DFT results

Formula	Symmetry	Method	Remark	Result
Sc3VO6	R3	WC	-	net magnetic moment μ 0.20 μ_B/atom
DyLi2Pb	Fm-3m	PBEsol+U	-	DOS within ~0.2 eV of E_F 1.411 states/eV per atom; mean magnitude of the group velocity on the Fermi surface 0.498 10⁵ m/s; spin polarisation of the electronic states near the Fermi level -89.43 %; largest single-site spin moment (m_max) 4.041 μB
ordered Mg0.25Cd0.75Se0.25Te0.75	Amm2	WC	-	V/N 32.7 Å³/atom
RbCuC2	P42/mmc	WC	doubtful: it includes the strain energy of another functional's geometry	formation energy per atom 0.35 eV per atom